DFT results

NCHO adsorbed on the Cu(111) surface
functional: rev-vdW-DF2
d_min(N–Cu), adsorbate N to surface Cu: 1.95 Å
d_min(O–Cu), adsorbate O to surface Cu: 2.09 Å
N-C bond length of the adsorbed species: 1.34 Å
C-H bond length of the adsorbed species: 1.11 Å
C-O bond length of the adsorbed species: 1.27 Å